1. Ta₃Mo₂CN₂ in I4/mmm: PBE energy of formation -0.68 eV per atom
2. Bi₂GaAlO₆ in Cm: HSE06 calculated band gap 3.22 eV
3. Li2Ni3Al2O8 in P1: r2SCAN+U energy of formation -2.08 eV per atom
4. Rb₂Be₂PtSe₄ in C2/m: HSE06 calculated band gap 2.43 eV
5. EuMnBi₂ in I4/mmm: r2SCAN volume 29.1 Å³ per atom
6. PdBe₂ in P6₃/mmc: r2SCAN net moment 0.00 μB per atom
7. Li₈Sb₂O₈(O₂) in Pc: r2SCAN volume 9.2 Å³ per atom
8. AuSbTe in C2/c: r2SCAN calculated least direct gap 0.62 eV
9. NH3Cl2 in R3m: r2SCAN+D4 calculated least direct gap 3.67 eV
10. TmRu3B2 in P6/mmm: PBE bulk modulus 228 GPa
11. NbPS in Immm: HSE06 energy of formation -0.97 eV per atom
12. KPbIF2 in I4mm, compare: structure: RPBE volume in RPBE 28.16 Å³ per atom, formation energy in RPBE -1.983 eV per atom
13. Cs3Ho2F9 in R3m: HSE06 (remark: 4f levels left out) calculated least direct gap 8.96 eV
14. BiCdO₂I in P2₁/m: HSE06 net moment 0.00 μB per atom
15. BBi₃N in P2, non-spin-polarized: r2SCAN density 8.29 g/cm³, cohesive energy 4.08 eV/atom, states at Fermi level 0.05 per eV per atom
16. La6Pd7Bi6 in Cm: r2SCAN volume 26.6 Å³ per atom
17. Sr₂BiVO₆ in Cmc2₁: r2SCAN density 5.33 g/cm³, energy above competing phases -1 meV/atom, cohesive energy 5.44 eV/atom
18. CuFeSeS in I4̄m2: r2SCAN largest atomic moment 3.22 μB, magnetisation 0.00 T, lead of parallel spins over the best other order -415 meV per magnetic atom
19. Rb₂GaH₃ in P3̄m1: HSEsol volume 22.2 Å³ per atom
20. Ge₂O₃(OH)Cl in P1: HSE06 calculated band gap 5.74 eV
21. RbLi₃BeO₃ in Cmcm: r2SCAN energy of formation -2.10 eV per atom
22. BaPN₂I in C222₁: r2SCAN+rVV10 bulk modulus 49 GPa
23. MgMnVTe₃ in P6̄m2: r2SCAN+rVV10 largest atomic moment 4.43 μB, magnetisation 0.00 T, lead of parallel spins over the best other order -93 meV per magnetic atom
24. Sr2IrH5 in P4/nmm: PBE density 5.49 g/cm³, energy above competing phases -59 meV/atom, cohesive energy 3.33 eV/atom [lab value: Sr2IrH5 (fluorite-type metal lattice, Fm-3m): density 5.46 g/cm³]
25. Ba₂NiTaO₆ in R3̄m, compare: mixture: RPBE against the same mixture energy in RPBE above the mixture of its competing phases 17 meV per atom
26. PtCuAl in Pnma: r2SCAN volume 13.5 Å³ per atom
27. Ga₂(BO₃)F₃ in P2₁2₁2: r2SCAN density 5.03 g/cm³, energy above competing phases 18 meV/atom, cohesive energy 5.16 eV/atom
28. W₄MnFeB₄ in P4/m: r2SCAN volume 10.6 Å³ per atom
29. Ra2YBiO6 in Fm-3m: r2SCAN+rVV10 density 8.65 g/cm³, energy above competing phases -128 meV/atom, cohesive energy 5.40 eV/atom
30. La₃W₂N₇ in Fmm2: PBE density 8.67 g/cm³, cohesive energy 6.61 eV/atom
31. Gd₈C₄Br₃ in R3̄m: r2SCAN+rVV10 energy of formation -0.97 eV per atom
32. Li₂CuScO₄ in I4̄m2: r2SCAN largest atomic moment 0.71 μB, magnetisation 0.00 T, lead of parallel spins over the best other order -95 meV per magnetic atom